The S$_{\mathrm{Si}}$–Sn$_{\mathrm{Si}}$ pair in Si (charge +1, spin 1/2, about C3v symmetry, nucleus: Si with 4 Si at 2.36 Å, 5.86 Å from the atom with the most spin, mean of 6 alike) was studied in HSE06 (remark: probably depends on the cell's size; the isotropic part lacks core polarization), where its ²⁹Si a$_{iso}$ equals -15.6 MHz and its ²⁹Si dipolar hyperfine coupling T (A∥ = a$_{iso}$ + 2T) equals -0.49 MHz.

Within PBEsol on HSE06 geometries, Nb on Si's site in 4H-SiC (P63mc) (4H polytype, charge 0, spin 1/2, on the quasi-cubic site of Si, about C1 symmetry, nucleus: Si with 4 C at 1.85 to 1.89 Å, 3.11 Å from the atom with the most spin) (remark: not fully relaxed; the isotropic part lacks core polarization) is found to have a ²⁹Si a$_{iso}$ of -56.5 MHz and a ²⁹Si dipolar hyperfine coupling T (A∥ = a$_{iso}$ + 2T) of -2.01 MHz.

Ag$_{\mathrm{Si}}$ in zinc-blende SiGe (an ordered alloy, charge +1, spin 1, about Cs symmetry, nucleus: Si with 4 Ge at 2.38 to 2.40 Å, 6.21 Å from the atom with the most spin, mean of 2 alike) was studied in DD-PBE0 on HSE06 geometries (remark: the isotropic part lacks core polarization), where its ²⁹Si a$_{iso}$ equals -2.55 MHz and its ²⁹Si dipolar hyperfine coupling T (A∥ = a$_{iso}$ + 2T) equals -1.99 MHz.

The Sn$_{\mathrm{Si}}$–Na$_{\mathrm{i}}$ pair in low quartz (SiO$_2$) (charge 0, spin 1/2, about C1 symmetry, nucleus: Si with 4 O at 1.60 to 1.63 Å, 3.11 Å from the atom with the most spin) was studied in HSE06 (remark: the isotropic part lacks core polarization), where its ²⁹Si a$_{iso}$ equals 8.06 MHz and its ²⁹Si dipolar hyperfine coupling T (A∥ = a$_{iso}$ + 2T) equals -0.52 MHz.